When a shorted capacitor of polar (Pca21) Hf0.5Zr0.5O2 (001) between W(110) electrodes (8 cation planes thick, ordered alloy, bcc W strained to fit the film, abrupt single-domain model, polarization counted from cubic fluorite, with Sr in place of all the outermost cations and 1 O removed for each outermost cation at its top interface, polarized toward the top interface) is calculated with TASK on r2SCAN+rVV10 geometries (remark: the same calculation in HSE06 missed its lab check; the film became distorted at an interface), the conduction-band offset from the electrode Fermi level (P away from the interface) is 2.24 eV, the n-type Schottky barrier with polarisation pointing towards the interface is 2.87 eV, the φBp at the interface where P points from the electrode into the film is 3.14 eV and the φBp at the interface where P points from the film into the electrode is 2.51 eV.

When an O atom (bonded to 2 Ga and 1 Zn; 3.24 Å from the defect) at an O vacancy with one H 2.6 Å away (charge -1; as H on metal; the missing O was bonded to 3 Ga; the metals nearest to the vacant site are Ga at 1.4 Å, Ga at 1.6 Å, Ga at 2.2 Å, Ga at 3.4 Å and Zn at 3.4 Å) in amorphous Ga-Zn mixed oxide with a molar Ga-to-Zn ratio of 2:1 is calculated with r²SCAN (remark: not checked against measurements; a learned potential made the glass; metals trap two of the electrons; without the cell's charged background, about 0.2 eV higher per unit of positive charge; with the core hole its sign may differ), the O 1s XPS binding energy shift (initial-state approximation) referenced to the mean of all O sites in the defect-free film is -0.23 eV and the initial-state O 1s core-level shift (CLS) from the same atom's binding energy in the pristine structure is -0.23 eV.